Calculated properties

hydroxyl-terminated wurtzite ZnO(0001) with bridging OH at a surface density of 5.6 nm⁻², surface Zn atom (bonded to 4 O; 1.3 Å below the adsorbate-free surface's top heavy atom) beside the adsorbed product of the step O-Sn(OMe)3* + H2O → O-Sn(OH)(OMe)2* + MeOH (earlier: Sn(OMe)4 monomer binds at O-H and loses OMe as MeOH), 0.92 nm⁻² coverage; r2SCAN on r2SCAN+rVV10 geometries (remark: the slab has an unscreened polarization field; the product may have lower forms); ground-state QTAIM charge of Zn: 1.29 e; QTAIM charge of Zn in the presence of the core hole, including the hole's charge: 1.85 e
α-Al₂O₃, aluminum-site hafnium next to oxygen-site fluorine, charge -2, atom: F with 2 Al at 1.82 to 1.93 Å, 5 O at 2.16 to 2.36 Å and 1 Hf at 2.18 Å, part of the defect; PBEsol ΔSCF on r2SCAN geometries (remark: such values missed their lab check, which had only other elements); ΔEB(F 1s) relative to F_O (q = +1): -4.09 eV
ZrSiO₄ (space group I4₁/amd, #141), oxygen-site fluorine next to silicon-site aluminum, charge -1, spin 1/2, about Cs symmetry, nucleus: O with 1 Si at 1.61 Å and 2 Zr at 2.16 to 2.19 Å, 2.16 Å from the atom with the most spin; PBEsol on HSE06 geometries; ¹⁷O Fermi contact term: 6.03 MHz; axial component of the ¹⁷O hyperfine tensor, (A∥ − A_iso)/2: -1.13 MHz; Voronoi atomic spin population ρ: 0.031 electrons
sublimation 1/2 Zn2(C17H32N3)2(Et)2(s) → ZnC19H37N3(g) (C17H32N3 has SMILES CCN(CC)C(=NC1CCCCC1)[N-]C1CCCCC1), molecular crystal, space group P-1; rev-vdW-DF2 (remark: this method missed its lab check on differences between like compounds; probably too high, as the crystal has no thermal expansion or disorder; a very soft mode may overstate the entropy and pressure); molar entropy of sublimation at T = 298 K and p = 1 bar: 308 J/(mol K)
amorphous Ga2O3, Ga atom (bonded to 4 O; 3.67 Å from the defect) at an O vacancy with one H 2.4 Å away (charge -1; as H on metal; the missing O was bonded to 4 Ga; the metals nearest to the vacant site are Ga at 1.2 Å, Ga at 1.5 Å, Ga at 3.2 Å, Ga at 3.4 Å and Ga at 3.4 Å); HSE06 on r2SCAN geometries (remark: such values missed their lab check; a learned potential made the glass; metals trap two of the electrons); quadrupole interaction constant C_Q of the ⁷¹Ga nucleus: 15.7 MHz
GeS₂ in the amorphous state, one HCl molecule, closest guest–host pair H···S at 2.69 Å, in one cell's bottleneck centred 2.34 Å from the nearest atom of the glass without the guest; transition-state theory on r2SCAN+rVV10 (remark: not checked against measurements; a learned potential made the glass; for the intact gas, which may also react with the glass; the top is approximate, as no saddle converged; uncertain by an order of magnitude or more; a real film may be far more permeable); log10 of that cell's dilute-gas permeability in mol/(m s Pa) at 200 °C: -19.5; log10 of that cell's dilute-gas permeability in mol/(m s Pa) at 400 °C: -18.1
o-HfO₂ (space group Pca2₁, #29), oxygen self-interstitial next to hafnium-site silicon, charge +2, at a 3-fold site of O, C1 symmetry, atom: the defect's O with the longer distance to its nearest O, with 1 O, 1 Si and 2 Hf as neighbours; r2SCAN; single-atom spring constant k_max along the stiffest direction with all other atoms clamped: 24.9 eV/Å²; intermediate principal value of the onsite force-constant tensor Φii (all other atoms clamped): 20.5 eV/Å²; minimum principal value of the onsite force-constant tensor Φii (all other atoms clamped): 8.64 eV/Å²
GeSe in the amorphous state, reaction Ge-Ge + H2 → Ge-H + H-Ge of one molecule with one Ge-Ge bond, at one 2.65 Å bond selected for low transition-state energy, attacked Ge coordinated by 2 Se and 2 Ge, leaving Ge by 2 Se and 2 Ge, its other bonds at 92°, 114° and 116° to the breaking bond; r2SCAN on r2SCAN+rVV10 geometries (remark: barely checked against measurements; a learned potential made the glass; probably about 0.2 eV too low, to judge by coupled cluster on molecules); relative TS energy ΔETS (w.r.t. the gas-phase reactant and guest-free glass): 1.29 eV; barrier to reaction from the molecule's energetically most favourable state beside the bond: 0.98 eV